DFT results

1. GdCu3Fe4O12 (Im-3), at 600 K: r²SCAN+U lattice thermal conductivity 3.2 W/(m K), lattice thermal conductivity in 100 nm grains 2.5 W/(m K), lattice thermal diffusivity 0.83 mm²/s, tunnelling percent of conductivity 23
2. CaCrSi4O10 (P4/ncc), at 300 K: r²SCAN+U lattice thermal conductivity (a) 2.9 W/(m K), lattice thermal conductivity (b) 2.9 W/(m K)
3. aluminum phosphate (I-4), 300 K: DFT-r2SCAN lattice thermal conductivity 9.3 W/(m K), isotopically pure lattice thermal conductivity 9.3 W/(m K), lattice thermal conductivity in 100 nm grains 7.7 W/(m K), lattice thermal diffusivity 5.8 mm²/s, heat capacity weighted anharmonic linewidth percent of frequency 2.2
4. CsK2Sc(PO4)2 (P-3m1), 300 K: DFT-r2SCAN lattice thermal conductivity 1.6 W/(m K), isotopically pure lattice thermal conductivity 1.6 W/(m K), lattice thermal conductivity in 100 nm grains 1.5 W/(m K), lattice thermal diffusivity 0.81 mm²/s, heat capacity weighted anharmonic linewidth percent of frequency 4.2
5. GaAl(PO4)2 (C2), at 300 K: DFT-r2SCAN lattice thermal conductivity 5.0 W/(m K), isotopically pure lattice thermal conductivity 5.0 W/(m K), lattice thermal conductivity in 100 nm grains 4.0 W/(m K), lattice thermal diffusivity 2.7 mm²/s, heat capacity weighted anharmonic linewidth percent of frequency 2.5
6. eldfellite-type NaV(SO4)2, 300 K: r²SCAN+U lattice thermal conductivity 2.3 W/(m K), isotopically pure lattice thermal conductivity 2.3 W/(m K), lattice thermal conductivity in 100 nm grains 2.1 W/(m K), lattice thermal diffusivity 1.0 mm²/s, heat capacity weighted anharmonic linewidth percent of frequency 4.0
7. MgS2O7 (P-1), at 300 K: DFT-r2SCAN lattice thermal conductivity (a) 3.8 W/(m K), lattice thermal conductivity (b) 2.8 W/(m K), lattice thermal conductivity (c) 2.2 W/(m K)
8. Ba2PbB6O12 (R-3c), 300 K: DFT-r2SCAN lattice thermal conductivity (a) 1.4 W/(m K), lattice thermal conductivity (b) 1.4 W/(m K), lattice thermal conductivity (c) 1.2 W/(m K)
9. CuC4N2H4Cl2 (C2/m), 300 K: r²SCAN+rVV10 lattice thermal conductivity (a) 0.95 W/(m K), lattice thermal conductivity (b) 4.4 W/(m K), lattice thermal conductivity (c) 1.7 W/(m K)